DFT results

We ran DFT-r2SCAN on MgSc2C (space group P3m1) (remark: the magnetic order is undecided) and found that its maximum magnetic moment on an individual atom is 0.22 μ_B, its magnetization is 0.02 T, its magnitude of the spin polarization at the Fermi level is 7 % and its min(E_non-FM) − E_FM is 0.0 meV per magnetic atom.
We ran DFT-r2SCAN on IrNi40Te32 (space group Pm) (remark: the magnetic order is undecided) and found that its maximum magnetic moment on an individual atom is 0.55 μ_B, its magnetization is 0.00 T, its magnitude of the spin polarization at the Fermi level is 6 % and its min(E_non-FM) − E_FM is -4 meV per magnetic atom.
We ran r2SCANh on HfPtGe (space group P63mc) and found that its theoretical direct band gap is 1.09 eV, its theoretical electronic band gap E_g with SOC included is 0.80 eV, its density ρ is 13.09 g cm⁻³ and its energy relative to competing phases is 46 meV/atom.
When the (100) face of scandium orthoaluminate (ScAlO3) (space group C2/m) is calculated with the study of adsorption in HSE06 (starting from r2SCAN's structures), the adsorption energy E_ads of F at the HSE06 level is 2.40 eV.
We ran DFT-r2SCAN on GaSc2Te (space group P21/m) and found that its heat of formation is -1.01 eV atom⁻¹.
When GaCoFe3 (space group Cm) is calculated with DFT-r2SCAN, the cell volume per atom is 12.0 Å^3/atom.
We ran RPBE on Heusler AlTiFe2(100) surface and found that its RPBE ΔE_ads(*N) is -1.68 eV.
We ran DFT-r2SCAN on MgIn4SnTe4I3Br (space group P3m1) and found that its cell volume per atom is 37.6 Å^3/atom.